RPBE + Boltzmann transport with electron-phonon scattering run on Na2CdPb in F-43m (remark: the same calculation in r2SCAN missed its lab check on Hall coefficients for a constant mean free path) finished: ordinary low-field Hall coefficient R_H at 295 K (negative for electrons) = -16.5 ×10⁻¹⁰ m³/C, phonon-limited μ_H(295 K) = 41 cm² V⁻¹ s⁻¹